First-principles data

| compound | symmetry | case | functional | density of states within about 0.4 eV of the Fermi level [states/eV per atom] |
|---|---|---|---|---|
| Pd9 Ta2 Zn1 | P4/mmm | Vac<sub>Ta</sub><sup>0</sup> defect, 24-atom cell | r²SCAN+SOC | 0.613 |